Computed values

compound  space group  system  functional  cell volume per atom [Å^3/atom]
La2NiZn  Amm2  +3% biaxial strain in the (001) plane  HISS  27.0